formula & symmetry & case & method & remark & result & measured \\
\hline
K$_2$SI$_3$Br$_3$ & Fmm2, orthorhombic & - & GGA-PBEsol & - & average volume per atom 33.3 Å3/atom & - \\
Gd2CN2O2 & P-3m1 & +1.6% biaxial strain in the (0001) plane, other dimensions held & GGA-PBEsol & - & highest spin magnetic moment among all atomic sites 6.782 Bohr magnetons; strain energy 5.437 meV/atom; average in-plane normal stress (+ tensile, − compressive) 4.006 GPa & - \\
AgNCO & P2$_1$/m, monoclinic & under an applied pressure of 3 GPa & vdW-DF3-opt2 & - & calculated minimum direct band gap 3.058 eV & - \\
V$_2$S$_3$O$_9$ & P1, triclinic & - & PBE+U & - & calculated lowest unoccupied minus highest occupied band energy on the Brillouin-zone sampling grid (can exceed the band gap, 0 if smaller than 0.1 eV) 2.13 eV & - \\
Zn6S2Te3Se & P1 & at 1 GPa & HSE06 hybrid DFT & - & lattice parameter along the a axis 7.082 angstrom; unit-cell parameter b 7.099 angstrom; unit-cell parameter c 7.099 angstrom; calculated density 5.230 g/cm3; mean NN distance 2.430 angstrom; shortest bond length from S to its first coordination sphere 2.330 angstrom & - \\
Ag$_3$Ta$_2$ & I4/mmm, tetragonal & - & BLYP & - & D(E) averaged from about 0.2 eV below to about 0.2 eV above E$_F$ 0.803 states/eV per atom & - \\
B1 CdO & - & under uniaxial strain of +2.25% in the [001] direction, other dimensions fixed & r2SCAN meta-GGA & - & mean NN distance 2.362 angstrom; shortest bond length from Cd to its first coordination sphere 2.362 angstrom; first-shell Cd bond distance (max.) 2.415 angstrom & - \\
GaYCl$_6$ & Fm$\bar{3}$m, cubic & - & revPBE0 & - & average volume per atom 31.6 Å3/atom & - \\
Ca8Co & Fm-3m & - & HSE12s & doubtful & D(E) averaged from about 0.2 eV below to about 0.2 eV above E$_F$ 0.611 states/eV per atom & - \\
Al$_5$Sb$_3$Se$_3$ & Pmm2, orthorhombic & under uniaxial strain of +2.4% in the [010] direction, other dimensions fixed & GGA-PBEsol & - & hole conductivity effective mass (directional harmonic mean) 0.255 m_e; strain energy 3.680 meV/atom; σ (uniaxial, tension positive) 1.762 GPa & - \\
AlH$_3$ & R$\bar{3}$c, rhombohedral & under an applied pressure of 10 GPa & r2SCAN meta-GGA & - & conduction-band effective mass 0.35 m_e & - \\
ScLaOTe$_2$ & P4/nmm, tetragonal & - & WC & doubtful: it includes the strain energy of another functional's geometry & ΔE$_f$ -2.07 eV per atom & - \\
Zr$_2$Hf$_2$CN$_3$ & R$\bar{3}$m, rhombohedral & - & r2SCAN meta-GGA & - & lattice parameter along the a axis 3.240 angstrom; unit-cell parameter c 31.81 angstrom; calculated density 10.22 g/cm3; mean NN distance 2.263 angstrom & - \\
GaKBr$_6$ & P1, triclinic & - & HSEsol & doubtful & hole conductivity effective mass (directional harmonic mean) 2.733 m_e & - \\
CSe$_2$ & Pa$\bar{3}$, cubic & under an applied pressure of 3 GPa & r2SCAN+rVV10 & - & lattice parameter along the a axis 6.613 angstrom; calculated density 3.903 g/cm3; mean NN distance 1.688 angstrom; shortest bond length from C to its first coordination sphere 1.688 angstrom; first-shell C bond distance (max.) 1.688 angstrom; volumetric strain -17.88 % & - \\
Rh$_2$MnSeO$_8$ & P2/m, monoclinic & in the unit cell of MnRh$_2$TeO$_8$ & HSE06 hybrid DFT & - & calculated VBM–CBM gap 0.00 eV & - \\
CuFe$_2$Zr$_2$ & C2/c, monoclinic & - & BLYP & - & calculated VBM–CBM gap 0.00 eV & - \\
TaMo7 & P4/mmm & -0.8% uniaxial strain along [110] & r2SCAN meta-GGA & doubtful & D(E) averaged from about 0.2 eV below to about 0.2 eV above E$_F$ 0.481 states/eV per atom & - \\
CsCl-type TiRh & - & - & rSCAN & - & calculated VBM–CBM gap 0.00 eV & TiRh (phase not stated): band gap = 0 eV (a metal, no gap) \\
Pt$_4$Co & I4/mmm, tetragonal & alternating spin-up and spin-down (101) planes & r2SCAN-L & - & D(E) averaged from about 0.4 eV below to about 0.4 eV above E$_F$ 1.296 states/eV per atom; highest spin magnetic moment among all atomic sites 1.889 Bohr magnetons & - \\
γ-InSe & R3m & - & r2SCAN+D3(BJ) & - & calculated density 5.444 g/cm3; mean NN distance 2.643 angstrom; lattice parameter along the a axis 4.023 angstrom; unit-cell parameter c 25.31 angstrom; minimum In–neighbor distance d$_{min}$ 2.643 angstrom & density = 5.59 g/cm³ (rhombohedral), a = 4.015 Å (rhombohedral) \\
Nb$_9$Ta$_2$ & C2/m, monoclinic & uniaxial strain ∥ [001]: +4.5% & r2SCAN meta-GGA & - & D(E) averaged from about 0.4 eV below to about 0.4 eV above E$_F$ 1.330 states/eV per atom; strain energy 8.206 meV/atom; σ (uniaxial, tension positive) 2.553 GPa & - \\
CoGeF$_4$ & C2/c, monoclinic & under an applied pressure of 3 GPa & r2SCAN meta-GGA & - & calculated VBM–CBM gap 1.86 eV & - \\
L12 Pt3Sn & Pm-3m & +2% uniaxial strain along [111], other dimensions held & HSE12s & - & D(E) averaged from about 0.2 eV below to about 0.2 eV above E$_F$ 0.230 states/eV per atom; Fermi velocity averaged over the Fermi surface 3.880 10⁵ m/s; strain energy 6.674 meV/atom; σ (uniaxial, tension positive) 6.433 GPa & - \\